Calculated properties

[r²SCAN] La5Ru3Ga2 (I213): states at the Fermi level per eV per atom of its element (La 5d) = 0.55, states at the Fermi level per eV per atom of its element (La 4f) = 0.081, states at the Fermi level per eV per atom of its element (Ru 4d) = 0.47, states at the Fermi level per eV per atom of its element (Ga 4s) = 0.050, states at the Fermi level per eV per atom of its element (Ga 4p) = 0.68
[r²SCAN] NiCrN2 (I-42d, No. 122): states at the Fermi level per eV per atom of its element (Ni 3d) = 0.42, states at the Fermi level per eV per atom of its element (Cr 3d) = 0.36, states at the Fermi level per eV per atom of its element (N 2p) = 0.12
[r2SCAN+rVV10] Ca2GaBiSb (Pmmn, No. 59): states at the Fermi level per eV per atom of its element (Sb 5p) = 0.13
[r2SCAN+rVV10] LaSe2S (Cmcm): states at the Fermi level per eV per atom of its element (La 5d) = 0.015, states at the Fermi level per eV per atom of its element (La 4f) = 0.013, states at the Fermi level per eV per atom of its element (Se 4p) = 0.29, states at the Fermi level per eV per atom of its element (S 3p) = 0.018
[r²SCAN] Sc4Ta2Sn3C3 (C2/c, No. 15): states at the Fermi level per eV per atom of its element (Sc 3d) = 0.44, states at the Fermi level per eV per atom of its element (Ta 5d) = 0.68, states at the Fermi level per eV per atom of its element (Sn 5s) = 0.023, states at the Fermi level per eV per atom of its element (Sn 5p) = 0.20, states at the Fermi level per eV per atom of its element (C 2p) = 0.083
[r²SCAN] Ti2Pd9Bi (P4/mmm): states at the Fermi level per eV per atom of its element (Ti 3d) = 0.74, states at the Fermi level per eV per atom of its element (Pd 4d) = 0.21, states at the Fermi level per eV per atom of its element (Bi 6s) = 0.019, states at the Fermi level per eV per atom of its element (Bi 6p) = 1.06
[r²SCAN] Y8PSe3S4 (R-3m, No. 166): states at the Fermi level per eV per atom of its element (Y 4d) = 0.71, states at the Fermi level per eV per atom of its element (P 3p) = 0.074, states at the Fermi level per eV per atom of its element (Se 4p) = 0.089, states at the Fermi level per eV per atom of its element (S 3p) = 0.061
[r²SCAN] CaFe4Sb12 (Im-3): states at the Fermi level per eV per atom of its element (Ca 3d) = 0.17, states at the Fermi level per eV per atom of its element (Fe 3d) = 0.57, states at the Fermi level per eV per atom of its element (Sb 5s) = 0.016, states at the Fermi level per eV per atom of its element (Sb 5p) = 0.12
[r²SCAN] HfPdGe (P21/m): states at the Fermi level per eV per atom of its element (Hf 5d) = 0.38, states at the Fermi level per eV per atom of its element (Pd 4d) = 0.13, states at the Fermi level per eV per atom of its element (Ge 4s) = 0.007, states at the Fermi level per eV per atom of its element (Ge 4p) = 0.097
[r²SCAN] Mn3PdS6 (R-3): states at the Fermi level per eV per atom of its element (Mn 3d) = 0.23, states at the Fermi level per eV per atom of its element (Pd 4d) = 0.24, states at the Fermi level per eV per atom of its element (S 3p) = 0.20
[r²SCAN] Mg5Pd (P4/mmm, No. 123): states at the Fermi level per eV per atom of its element (Pd 4d) = 0.11
[r²SCAN] WNi5Rh2 (C2/m): states at the Fermi level per eV per atom of its element (W 5d) = 0.43, states at the Fermi level per eV per atom of its element (Ni 3d) = 0.98, states at the Fermi level per eV per atom of its element (Rh 4d) = 0.83
[r²SCAN] GaAl8 (I4/mmm, No. 139): states at the Fermi level per eV per atom of its element (Ga 4s) = 0.13, states at the Fermi level per eV per atom of its element (Ga 4p) = 0.26, states at the Fermi level per eV per atom of its element (Al 3p) = 0.24
[r²SCAN] TiFe4Al (F-43m): states at the Fermi level per eV per atom of its element (Ti 3d) = 0.27, states at the Fermi level per eV per atom of its element (Fe 3d) = 0.35, states at the Fermi level per eV per atom of its element (Al 3p) = 0.27
[r2SCAN+rVV10] ZnSn2Bi (R3m): states at the Fermi level per eV per atom of its element (Zn 3d) = 0.009, states at the Fermi level per eV per atom of its element (Sn 5s) = 0.065, states at the Fermi level per eV per atom of its element (Sn 5p) = 0.38, states at the Fermi level per eV per atom of its element (Bi 6s) = 0.036, states at the Fermi level per eV per atom of its element (Bi 6p) = 0.39
[r²SCAN] YNiGaAl3 (Cmcm, No. 63): states at the Fermi level per eV per atom of its element (Y 4d) = 0.49, states at the Fermi level per eV per atom of its element (Ni 3d) = 0.28, states at the Fermi level per eV per atom of its element (Ga 4s) = 0.066, states at the Fermi level per eV per atom of its element (Ga 4p) = 0.24, states at the Fermi level per eV per atom of its element (Al 3p) = 0.21
[r²SCAN] Ta4Fe7Ge6 (Im-3m, No. 229): states at the Fermi level per eV per atom of its element (Ta 5d) = 0.44, states at the Fermi level per eV per atom of its element (Fe 3d) = 0.58, states at the Fermi level per eV per atom of its element (Ge 4s) = 0.009, states at the Fermi level per eV per atom of its element (Ge 4p) = 0.12
[r²SCAN] Au2TiAl (Fm-3m, No. 225): states at the Fermi level per eV per atom of its element (Au 5d) = 0.080, states at the Fermi level per eV per atom of its element (Ti 3d) = 1.19, states at the Fermi level per eV per atom of its element (Al 3p) = 0.22
[r²SCAN] V2Ru5SiB2 (P4/mbm, No. 127): states at the Fermi level per eV per atom of its element (V 3d) = 0.69, states at the Fermi level per eV per atom of its element (Ru 4d) = 0.30, states at the Fermi level per eV per atom of its element (Si 3p) = 0.055, states at the Fermi level per eV per atom of its element (B 2p) = 0.060
[r²SCAN] HfZn2 (P6_3/mmc, No. 194): states at the Fermi level per eV per atom of its element (Hf 5d) = 0.47, states at the Fermi level per eV per atom of its element (Zn 3d) = 0.010
[r2SCAN+rVV10] GaTi4Te8 (F-43m, No. 216): states at the Fermi level per eV per atom of its element (Ga 4s) = 0.002, states at the Fermi level per eV per atom of its element (Ga 4p) = 0.004, states at the Fermi level per eV per atom of its element (Ti 3d) = 0.38, states at the Fermi level per eV per atom of its element (Te 5s) = 0.001, states at the Fermi level per eV per atom of its element (Te 5p) = 0.026
[r²SCAN] Cr2RhN (R3m): states at the Fermi level per eV per atom of its element (Cr 3d) = 0.60, states at the Fermi level per eV per atom of its element (Rh 4d) = 0.74, states at the Fermi level per eV per atom of its element (N 2p) = 0.13
[r²SCAN] Ta2PdS5 (C2/m, No. 12): states at the Fermi level per eV per atom of its element (Pd 4d) = 0.18, states at the Fermi level per eV per atom of its element (Ta 5d) = 0.72, states at the Fermi level per eV per atom of its element (S 3p) = 0.14
[r²SCAN] NbNiAu (C2/m): states at the Fermi level per eV per atom of its element (Nb 4d) = 0.87, states at the Fermi level per eV per atom of its element (Ni 3d) = 0.48, states at the Fermi level per eV per atom of its element (Au 5d) = 0.086
[r²SCAN] Ca3Rh2As2 (Pbcm): states at the Fermi level per eV per atom of its element (Ca 3d) = 0.14, states at the Fermi level per eV per atom of its element (Rh 4d) = 0.30, states at the Fermi level per eV per atom of its element (As 4s) = 0.015, states at the Fermi level per eV per atom of its element (As 4p) = 0.20
[r²SCAN] UCuGa (P6_3/mmc, No. 194): states at the Fermi level per eV per atom of its element (U 6d) = 0.40, states at the Fermi level per eV per atom of its element (U 5f) = 1.62, states at the Fermi level per eV per atom of its element (Cu 3d) = 0.13, states at the Fermi level per eV per atom of its element (Ga 4s) = 0.015, states at the Fermi level per eV per atom of its element (Ga 4p) = 0.18
[r²SCAN] Fe3S8 (R-3, No. 148): states at the Fermi level per eV per atom of its element (Fe 3d) = 0.28, states at the Fermi level per eV per atom of its element (S 3p) = 0.046
[r²SCAN] BaAuAl2Sn (I4mm, No. 107): states at the Fermi level per eV per atom of its element (Ba 5d) = 0.37, states at the Fermi level per eV per atom of its element (Au 5d) = 0.066, states at the Fermi level per eV per atom of its element (Al 3p) = 0.30, states at the Fermi level per eV per atom of its element (Sn 5s) = 0.015, states at the Fermi level per eV per atom of its element (Sn 5p) = 0.28
[r²SCAN] BaRhIrGa2 (P4/nmm): states at the Fermi level per eV per atom of its element (Ba 5d) = 0.31, states at the Fermi level per eV per atom of its element (Rh 4d) = 0.30, states at the Fermi level per eV per atom of its element (Ir 5d) = 0.48, states at the Fermi level per eV per atom of its element (Ga 4s) = 0.062, states at the Fermi level per eV per atom of its element (Ga 4p) = 0.36
[r²SCAN] Pd12Sn3Sb (P4/mmm, No. 123): states at the Fermi level per eV per atom of its element (Pd 4d) = 0.14, states at the Fermi level per eV per atom of its element (Sn 5s) = 0.013, states at the Fermi level per eV per atom of its element (Sn 5p) = 0.18, states at the Fermi level per eV per atom of its element (Sb 5s) = 0.027, states at the Fermi level per eV per atom of its element (Sb 5p) = 0.48
[r2SCAN+rVV10] La4GeSe3 (I4/mmm): states at the Fermi level per eV per atom of its element (La 5d) = 0.55, states at the Fermi level per eV per atom of its element (La 4f) = 0.11, states at the Fermi level per eV per atom of its element (Ge 4s) = 0.003, states at the Fermi level per eV per atom of its element (Ge 4p) = 0.20, states at the Fermi level per eV per atom of its element (Se 4p) = 0.047
[r²SCAN] ScZrRuPd (F-43m, No. 216): states at the Fermi level per eV per atom of its element (Sc 3d) = 0.53, states at the Fermi level per eV per atom of its element (Zr 4d) = 0.91, states at the Fermi level per eV per atom of its element (Ru 4d) = 0.45, states at the Fermi level per eV per atom of its element (Pd 4d) = 0.35